Computed values

Q: What does rev-vdW-DF2 give for SiH3SiH2 on the Si-terminated (10-12) surface of TaSi2 precovered with 7.9 Br/nm² (lateral cell area: 1.53 nm²) (remark: the surface itself rearranges; an adsorbed state may be short-lived; the layer has a lower arrangement that the search missed; may include a further rebuilding of the surface)?
A: The d_min(Si_ads-Si_surf) is 2.43 Å, the max. Si-H bond length (adsorbate) is 1.50 Å and the silicon–silicon bond length in the adsorbate is 2.35 Å.